formula; case; method; remark; result
reaction Rh(C2H4)2(acac)* → Rh(C2H4)2* + acac* on Rh(111) precovered with 11.4 Al per nm²; 1.57 nm² cell, acac: acetylacetonate; r2SCAN+rVV10//rev-vdW-DF2; "the same calculation in rev-vdW-DF2 missed its lab check on clean surfaces' barriers; the layer has a lower arrangement that the search missed; the surface itself rearranges; the search may have missed a lower arrangement of the layer; the slab's lower magnetic state isn't used"; transition-state level on the energy profile, with the gas-phase reactant as zero -4.62 eV
reaction Ir(cod)(Cp)* → Ir(cyclo[CCH2CH2CHCHCH2CH2CH])(Cp)* + H* on Ir(111) precovered with 5.6 CO per nm²; 1.61 nm² cell, cod: 1,5-cyclooctadiene; r2SCAN+rVV10//rev-vdW-DF2; "the same calculation in rev-vdW-DF2 missed its lab check on clean surfaces' barriers; any barrier to entering the layer is left out"; transition-state level on the energy profile, with the gas-phase reactant as zero -0.81 eV
reaction Al(N(CH3)2)3* → Al(N(CH3)2)2* + N(CH3)2* on Al-terminated θ-CuAl2(001) precovered with 21.9 Cu per nm²; cell cross-section 1.83 nm^2; optB88-vdW//rev-vdW-DF2; "the same calculation in rev-vdW-DF2 missed its lab check on clean surfaces' barriers; the layer has a lower arrangement that the search missed; the surface itself rearranges; the layer rearranges into a lower form than its reference; the layer is metastable"; "transition-state level on the energy profile, with the gas-phase reactant as zero -2.29 eV; change in apparent activation energy relative to the clean surface, both measured from the gas phase -0.34 eV"
Si2Cl6* → SiCl2SiCl3* + Cl* over Si-terminated CoSi2(111) in the presence of 5.4 CH2CHCH2 per nm²; cell cross-section 1.12 nm^2; rev-vdW-DF2; "this method missed its lab check on clean surfaces' barriers; the barrier may be too high, as the path starts above the reactants' lowest state; the surface itself rearranges; the layer rearranges into a higher form than its reference, and a lower one may exist; the barrier may be too low, as DFT didn't follow the whole path"; transition-state level on the energy profile, with the gas-phase reactant as zero 0.76 eV
reaction Mo(N(CH3)2)4* → Mo(N(CH3)2)3* + N(CH3)2* on Si-terminated tetragonal MoSi2(112) precovered with 4.8 I per nm²; cell cross-section 1.65 nm^2; optB88-vdW//rev-vdW-DF2; "the same calculation in rev-vdW-DF2 missed its lab check on clean surfaces' barriers; the surface itself rearranges; the layer rearranges into a higher form than its reference, and a lower one may exist; any barrier to entering the layer is left out; only an estimate, as no saddle converged"; transition-state level on the energy profile, with the gas-phase reactant as zero -0.48 eV
reaction Ru(C6H6)(chd)* → Ru(chd)* + C6H6* on Ru(10-15) precovered with 5.9 CO per nm²; 1.69 nm² cell, chd: 1,3-cyclohexadiene; r2SCAN+rVV10//rev-vdW-DF2; "the same calculation in rev-vdW-DF2 missed its lab check on clean surfaces' barriers; the barrier may be too high, as the path starts above the reactants' lowest state; any barrier to entering the layer is left out"; transition-state level on the energy profile, with the gas-phase reactant as zero -3.94 eV
Si3H8* → SiH3SiHSiH3* + H* on Br-precovered, Si-terminated TaSi2(10-12) (7.9 Br/nm²); cell cross-section 1.53 nm^2; optB88-vdW//rev-vdW-DF2; "the same calculation in rev-vdW-DF2 missed its lab check on clean surfaces' barriers; the layer has a lower arrangement that the search missed; the surface itself rearranges; the layer rearranges into a higher form than its reference, and a lower one may exist; may include a further rebuilding of the surface; only an estimate, as no saddle converged"; transition-state level on the energy profile, with the gas-phase reactant as zero 1.37 eV
reaction MoH2(EtCp)2* → MoH(EtCp)2* + H* on Mo(110) precovered with 1.7 (EtCp) per nm²; cell cross-section 1.75 nm^2; optB88-vdW//rev-vdW-DF2; the same calculation in rev-vdW-DF2 missed its lab check on clean surfaces' barriers; "transition-state level on the energy profile, with the gas-phase reactant as zero -3.70 eV; change in apparent activation energy relative to the clean surface, both measured from the gas phase 0.73 eV"
elementary step SiCl4* → SiCl3* + Cl* on Si-terminated WSi2(112) (tetragonal phase) at an initial Cl* coverage of 4.8 nm⁻²; cell cross-section 1.24 nm^2; RPBE//rev-vdW-DF2; "the barrier may be too high, as the path starts above the reactants' lowest state; the surface itself rearranges; the layer rearranges into a higher form than its reference, and a lower one may exist"; transition-state level on the energy profile, with the gas-phase reactant as zero 3.16 eV
the reaction AlCl3* → AlCl2* + Cl* on Al-terminated Al3Ta(110) precovered with 15.1 F per nm²; 1.4 nm² cell; optB88-vdW//rev-vdW-DF2; "the same calculation in rev-vdW-DF2 missed its lab check on clean surfaces' barriers; the surface itself rearranges; counts from the reactant's rearranged layer; the search may have missed a lower arrangement of the layer; may include a further rebuilding of the surface; any barrier to entering the layer is left out"; transition-state level on the energy profile, with the gas-phase reactant as zero -1.49 eV
the reaction Al(CH3)2Cl* → Al(CH3)Cl* + CH3* on Al/Ni-terminated NiAl(110) precovered with 3.2 PF3 per nm²; 0.94 nm² cell; optB88-vdW//rev-vdW-DF2; the same calculation in rev-vdW-DF2 missed its lab check on clean surfaces' barriers; "transition-state level on the energy profile, with the gas-phase reactant as zero -0.52 eV; change in apparent activation energy relative to the clean surface, both measured from the gas phase 0.40 eV"
reaction AlH3(N(CH3)3)* → AlH3* + N(CH3)3* on Al-terminated RuAl(100) precovered with 2.5 acac per nm²; 1.61 nm² cell, acac: acetylacetonate; RPBE//rev-vdW-DF2; the barrier may be too high, as the path starts above the reactants' lowest state; transition-state level on the energy profile, with the gas-phase reactant as zero 0.83 eV